We ran HSE06 on a neutral Ge interstitial in SnGeSeTe [P3m1] (48-atom cell, from the pure elements) (remark: doubtful: it includes the strain energy of another functional's geometry) and found that its formation enthalpy is 2.61 eV.
We ran PBEsol on a neutral Sc vacancy in Sc2IrAg [Fm-3m] (32-atom cell, from the pure elements) (remark: doubtful) and found that its formation enthalpy is 2.90 eV.
We ran LDA on a neutral vacant Ti site in P2S6Ti [R3, No. 146] (36-atom cell, from the pure elements) (remark: doubtful: it includes the strain energy of another functional's geometry) and found that its formation enthalpy is 8.31 eV.
When a neutral vacant Mg site in Bi3Mg4 [I-43d, No. 220] (28-atom cell, Bi-rich) is calculated with PET-MAD-S 1.6 (machine-learned potential), the formation enthalpy is 0.64 eV.
We ran PBEsol on a neutral Rh vacancy in Rh2PdSn [I4/mmm] (32-atom cell, from the pure elements) and found that its formation enthalpy is 0.64 eV.
When a neutral vacant Ga site in GaPtSr [P-6m2, No. 187] (24-atom cell, from the pure elements) is calculated with HSE06 (remark: doubtful: it includes the strain energy of another functional's geometry), the formation enthalpy is 1.36 eV.
We ran N12 on a neutral vacant F site (site 2 of 3) in F5Li2MoO [Cm, No. 8] (27-atom cell, from the pure elements) (remark: doubtful: it includes the strain energy of another functional's geometry) and found that its formation enthalpy is 5.42 eV.
We ran PBEsol on a neutral Au interstitial in Ag5AuTe8 [I-4, No. 82] (28-atom cell, from the pure elements) and found that its formation enthalpy is 0.21 eV.
We ran vdW-DF3-opt1 on a neutral Ga interstitial in AuBaGaZn2 [I4mm, No. 107] (25-atom cell, from the pure elements) (remark: doubtful: it includes the strain energy of another functional's geometry) and found that its formation enthalpy is 0.83 eV.
We ran OFR2 on the neutral H interstitial in Ta3W2 [I4/mmm, No. 139] (25-atom cell, W-rich) (remark: doubtful: it includes the strain energy of another functional's geometry) and found that its formation enthalpy is -0.39 eV.
We ran mBEEF on a neutral vacant C site (site 3 of 4) in C3Hf2Zr [P-3m1, No. 164] (36-atom cell, from the pure elements) (remark: doubtful: it includes the strain energy of another functional's geometry) and found that its formation enthalpy is 0.99 eV.
We ran r2SCAN on a neutral Nb vacancy in Ta3NbC2N2 [P-6m2] (32-atom cell, from the pure elements) and found that its formation enthalpy is 4.41 eV.
When a neutral S vacancy in antifluorite Li2S [Fm-3m] (48-atom cell, S-rich) is calculated with rSCAN (remark: doubtful: it includes the strain energy of another functional's geometry), the formation enthalpy is 5.27 eV.
We ran HSE06 on a neutral vacant Se site (site 3 of 3) in CLa4Se3 [P2/c, No. 13] (32-atom cell, from the pure elements) (remark: doubtful: it includes the strain energy of another functional's geometry) and found that its formation enthalpy is 4.81 eV.
We ran rMS-RPBEl on a neutral vacant Ni site in NiSiSr [P4/nmm, No. 129] (24-atom cell, from the pure elements) (remark: doubtful: it includes the strain energy of another functional's geometry) and found that its formation enthalpy is 1.08 eV.
When a neutral Zr interstitial in HfZrSnN [P-6m2] (32-atom cell, from the pure elements) is calculated with r2SCAN, the formation enthalpy is 5.55 eV.
When a neutral As vacancy in a sheet of Te2As2Se (60-atom cell, from the pure elements) is calculated with PBEsol, the formation enthalpy is 1.96 eV.
We ran SevenNet-l3i5 (machine-learned potential) on a neutral vacant As site in As2Cs2HgK2 [R-3m, No. 166] (28-atom cell, from the pure elements) and found that its formation enthalpy is 1.05 eV.
When a neutral Si interstitial in MgRuSi4 [Fmmm, No. 69] (24-atom cell, from the pure elements) is calculated with HSE06 (remark: doubtful: it includes the strain energy of another functional's geometry), the formation enthalpy is 2.32 eV.
We ran LDA on a neutral Sc-on-Sr antisite (site 2 of 2) in In12ScSr3 [P4/mmm, No. 123] (32-atom cell, from the pure elements) (remark: doubtful: it includes the strain energy of another functional's geometry) and found that its formation enthalpy is 0.65 eV.
We ran r2SCAN on a neutral P-on-Al antisite (site 2 of 2) in Al4As3InP2 [I-4m2, No. 119] (30-atom cell, from the pure elements) and found that its formation enthalpy is 3.30 eV.
We ran PBEsol on a neutral vacant Co site (next to 6 Co, 4 Cu and 2 Ni) in Co4Cu3Ni [R-3m, No. 166] (32-atom cell, from the pure elements) and found that its formation enthalpy is 1.77 eV.
When a neutral vacant Al site in AlB4Cr2V [Pmmm, No. 47] (32-atom cell, from the pure elements) is calculated with r2SCAN+rVV10, the formation enthalpy is 3.50 eV.
When a neutral Sn-on-Si antisite (site 7 of 7) in CSi7Sn8 [P1, No. 1] (32-atom cell, from the pure elements) is calculated with LDA, the formation enthalpy is 0.25 eV.
When a neutral vacant Pt site (next to 3 Se and 3 Te) in Hf2Pt2Se5Te3 [Pm, No. 6] (24-atom cell, from the pure elements) is calculated with PBEsol (remark: doubtful: it includes the strain energy of another functional's geometry), the formation enthalpy is 2.09 eV.
We ran HSE06 on a neutral vacant Zn site (site 2 of 3) in ordered Cd0.625Zn0.375Se [Cm, No. 8] (32-atom cell, from the pure elements) (remark: doubtful: it includes the strain energy of another functional's geometry) and found that its formation enthalpy is 4.39 eV.
When a neutral In interstitial in As2In3P [Cm, No. 8] (36-atom cell, from the pure elements) is calculated with vdW-DF3-opt1 (remark: doubtful: it includes the strain energy of another functional's geometry), the formation enthalpy is 1.69 eV.
When a neutral Ag vacancy (site 5 of 7) in Ag14SnGe [Amm2] (32-atom cell, from the pure elements) is calculated with HSE06 (remark: doubtful: it includes the strain energy of another functional's geometry), the formation enthalpy is 0.90 eV.
We ran LAK on a neutral vacant Ta site in Ge2Hf2Ta [P4/mbm, No. 127] (30-atom cell, from the pure elements) (remark: doubtful: it includes the strain energy of another functional's geometry) and found that its formation enthalpy is 2.62 eV.
We ran MACE-MPA-0 (machine-learned potential) on a neutral vacant Mo site in MoRh7 [Fm-3m, No. 225] (32-atom cell, Mo-rich) and found that its formation enthalpy is 1.58 eV.
When a neutral Mg-on-W antisite in MgPd6W [P4/mmm, No. 123] (32-atom cell, from the pure elements) is calculated with PET-OMAD-S (machine-learned potential), the formation enthalpy is -1.92 eV.
We ran r2SCAN on a neutral vacant La site in Au3Ga4La2Zn [P-4m2, No. 115] (30-atom cell, from the pure elements) and found that its formation enthalpy is 4.34 eV.